{"formula": "a free-standing (111) film of 10 cation layers cut from monoclinic (P21/c) HfO2", "case": "bare", "xc": "r²SCAN+rVV10", "remark": "not checked against measurements", "σ_surf along the 7.26 Å cell vector (tension-positive convention) [N/m]": 4.85, "surface stress component perpendicular to the 7.26 Å axis (positive in tension) [N/m]": 2.11, "surface shear stress magnitude along the 7.26 Å cell vector [N/m]": 1.43}